Simulation summary

compound	space group	method	remark	polycrystalline shear modulus G [GPa]	aggregate Young's modulus [GPa]	ν_iso	C11 [GPa]	C12 [GPa]	C13 [GPa]
D03 Fe3Ga	Fm-3m	optB88-vdW	-	48.7	134	0.374	186	171	171
manganese tetraboride (MnB4)	P2_1/c	revPBE	-	234	543	0.159	508	84.0	97.8
MnWO4	P2/c	PBE+D3	D3 may have made this false	56.2	147	0.309	188	84.6	99.1
hausmannite (trimanganese tetroxide)	-	vdW-DF3-opt2	-	42.2	114	0.356	241	95.7	99.5